GeSnSSe [No. 160] / HSE06@PBE / calculated bandgap energy 0.49 eV
Ga₂AlP₂As (100) [No. 119], t_film = 5.9 Å / PBEsol / mean nearest-neighbour (NN) spacing 2.364 Å / slab thickness d between the centres of the outermost atoms 4.487 Å / minimum distance between any two atoms 2.332 Å
Ga2AlPAs2 [P3m1], (11-20) surface, 5.9 Å film / HSE06@PBE / ionization potential 5.64 eV
WSSe, ultrathin sheet / PBE (remark: doubtful) / ionization potential 5.65 eV
hexagonal VB₂ (11-20), t_film = 9.0 Å / MS2 (remark: doubtful: it includes the strain energy of another functional's geometry) / surface energy 3.32 J/m²
Nb₂CN [No. 166], substitutional antimony on the niobium site, 1-in-14 replacement / LDA / average DOS within approximately ±0.4 eV of the Fermi level 0.341 states/eV per atom
HfZr₂O₆ [No. 5] / PBE (remark: doubtful: it includes the strain energy of another functional's geometry) / formation enthalpy -3.16 eV/atom
Y₂AlGaO₆ [No. 148] / revPBE / formation enthalpy -2.77 eV/atom
In₃GaS₆ [No. 146] / PBE / density 4.615 g/cc / mean nearest-neighbour (NN) spacing 2.526 Å / lattice parameter a 6.553 Å / lattice constant c 17.61 Å / mean In–neighbor distance (6 nearest neighbors) 2.659 Å / mean Ga–neighbor distance (6 nearest neighbors) 2.516 Å
Al2NP [R3m], neutral Li interstitial, under +0.75% of biaxial strain in the (0001) plane (on the ordered crystal's own axes), 28-atom cell, from the pure elements / PBEsol+D3(BJ) (remark: doubtful: it includes the strain energy of another functional's geometry) / formation enthalpy -0.49 eV
In₈O₁₁N [No. 1], intermediate pair configuration / LDA (remark: doubtful: the cells may differ in a second way, such as a distortion that only some of them made, so their differences needn't come from the stated change) / pair binding energy (negative = bound) 0.104 eV
CdO [No. 216] / PBE / lattice parameter a 5.154 Å / density 6.229 g/cc / mean nearest-neighbour (NN) spacing 2.232 Å / minimum distance between any two atoms 2.232 Å [measured: CdO (rock-salt, Fm-3m): density = 8.15 g/cm³]
Ga5AsSb4 [Cm] / PET-OMat-S (machine-learned potential) / shear modulus (VRH average) 29.67 GPa / Hill Young's modulus E_H 73.29 GPa / Hill-averaged Poisson ratio 0.235 / Vickers hardness predicted by an empirical model 4.481 GPa / polycrystalline longitudinal elastic wave velocity v_l 4.032 km/s / aggregate shear-wave velocity V_S 2.373 km/s
Ag₂ReTcO₈ [No. 82] / PBE / aggregate shear-wave velocity V_S 0.872 km/s / Debye temperature derived from elastic moduli 120.0 K
Ga₂AlBi₃ [No. 156], neutral aluminum vacancy, 24-atom simulation cell, with respect to the elemental phases / PBEsol (remark: doubtful: it includes the strain energy of another functional's geometry) / formation enthalpy 1.37 eV
InGaNAs [P3m1], (11-20) surface, 3.7 Å film / r2SCAN / ionization potential 5.39 eV
Au₄Ag (001) [No. 71], t_film = 14.7 Å / PBE / surface energy 0.88 J/m²
Nb₃V (100) [No. 51], t_film = 8.0 Å / r2SCAN / average DOS within approximately ±0.2 eV of the Fermi level 0.999 states/eV per atom
MgCdTe₂ (110) [No. 122], t_film = 6.9 Å / optB88-vdW (remark: doubtful: it includes the strain energy of another functional's geometry) / surface energy 0.44 J/m²
HfZrSe₂Te₂ [No. 10], ultrathin sheet, number of layers: 1 / PBE+D3(BJ) (remark: doubtful) / vacuum work function 4.87 eV
HfWCo2Si2 [Pmc21], (010) surface, 7.1 Å film / PBE / surface energy 2.70 J/m²
HfTi₃O₈ [No. 12], neutral hafnium-on-titanium antisite (site 1 of 2), 36-atom host supercell / PBEsol / avg. 1NN radial relaxation around the defect (+ outward, − inward) 0.082 Å / largest host-atom relaxation distance 0.130 Å
rock-salt TiN (110) [No. 225], t_film = 8.9 Å / PBEsol / vacuum work function 3.14 eV [measured: TiN (Fm-3m): work function = 4.6 eV]
BiTeCl [P63mc], sheet, 3 layers / PBE+D3(BJ) / effective mass of electrons 0.20 m_0
columbite TiO₂ (100), t_film = 9.1 Å / revTPSS (remark: doubtful: it includes the strain energy of another functional's geometry) / surface energy 1.43 J/m² [measured: TiO2 (rutile, P42/mnm): mean surface energy = 2.2 J/m² (anhydrous surface)]
Zr₂Ti₂CN₃ [No. 160], neutral zirconium-on-titanium antisite (next to 3 C and 3 N), 32-atom host supercell / PBEsol / average DOS within approximately ±0.4 eV of the Fermi level 0.324 states/eV per atom
scheelite LaNbO₄ (001), t_film = 11.5 Å / PBE / ionization potential 6.85 eV
delta′-NbN [P63/mmc], (10-10) surface, 7.7 Å film / PET-MAD-S 1.6 (machine-learned potential) / surface energy 2.34 J/m²
RuIrZnSn (110) [No. 99], t_film = 8.8 Å / PBEsol / surface energy 1.55 J/m²
TaSnS₄, ultrathin sheet / PBEsol / vacuum work function 5.47 eV
YBa₂Cu₃O₇ [No. 47], substitutional chlorine on the oxygen site (site 2 of 4), Cl doping level: 14.3% / PBE / average distance from the impurity site to the 2 nearest atoms 2.467 Å / change in average atomic volume 12.54 %
zircon-type BTaO₄ (110), t_film = 13.2 Å / PET-MAD-S 1.6 (machine-learned potential) / surface energy 1.87 J/m²